First-principles data

We ran r2SCAN+rVV10 on a 5-atom iron nucleus on the clean NiAl(110) surface (lowest-energy 3D or upright configuration) and found that its shortest Fe-Fe distance in the cluster is 2.35 Å, its nearest-neighbor distance to a surface Ni atom is 2.43 Å, its total Bader charge of the cluster is -0.46 e, its m_s of the cluster (Hirshfeld, net) is 15.3 Bohr magnetons and its cluster–substrate binding energy excluding the relaxation of the detached cluster (positive = bound) is 8.41 eV. We ran r2SCAN+rVV10 on 6-atom Fe cluster on α-cristobalite SiO2(101) with 4.9 F per 100 Å² (lowest-energy 3D or upright configuration) and found that its shortest Fe-Fe distance in the cluster is 2.33 Å, its nearest-neighbor distance to a surface O atom is 2.03 Å, its total Bader charge of the cluster is 1.00 e, its m_s of the cluster (Hirshfeld, net) is 19.8 Bohr magnetons and its cluster–substrate binding energy excluding the relaxation of the detached cluster (positive = bound) is 1.19 eV.